InSb (space group F-43m) doped with 4.5×10²⁰ cm⁻³ Y occupying 3.12% of the In sublattice, periodically repeated neutral impurity, at the pure host's r2SCAN+rVV10 lattice constants, SOC not included; TASK on r2SCAN geometries (remark: not checked against measurements); mean position above E_v of the Y d level in the conduction band: 2.10 eV; lower edge of the resonant Y d level in the CB with respect to the VBM: 1.91 eV; upper edge of the yttrium d resonance in the conduction band with respect to the valence-band maximum: 2.27 eV; electron occupancy of the resonant Y d level in the CB: 0.0 %; Y character of the Y d level in the conduction band: 33 %